Calculated properties

H interstitial in amorphous InGaZnO4 (cooling rate 3 K/ps) by HSE06 (relaxed in HSE06) (remark: a learned potential made the glass; not checked against measurements; some of its traps are shallow in r2SCAN, and may ionise in a larger cell) -> standard deviation over sites of the energy difference ΔE (hydroxyl adjacent to two trapped electrons minus hydride) at charge -1 0.35 eV